First-principles data

- Ti₃Ru₃OsSb₂ (space group R3m, No. 160): DFT (r2SCAN) magnetic moment per atom 0.00 μ_B/atom
- LaCu₂Au₄ (space group C2/c, No. 15): DFT (r2SCAN) magnetic moment per atom 0.00 μ_B/atom
- Cd₃O₂(TeO₃) (space group P1̄, No. 2): r2SCAN+rVV10 magnetic moment per atom 0.00 μ_B/atom
- In₂SiS₅ (space group P1, No. 1): r2SCAN+rVV10 magnetic moment per atom 0.00 μ_B/atom
- Mg₃MoN₄ (space group P2/c, No. 13): DFT (r2SCAN) magnetic moment per atom 0.00 μ_B/atom
- Pd₃C₂ (space group Immm, No. 71): DFT (r2SCAN) magnetic moment per atom 0.00 μ_B/atom
- As₂Te₃ (space group P2₁/c, No. 14): r2SCAN+D4 magnetic moment per atom 0.00 μ_B/atom
- MgB₁₂H₉ (space group P1, No. 1): DFT (r2SCAN) magnetic moment per atom 0.00 μ_B/atom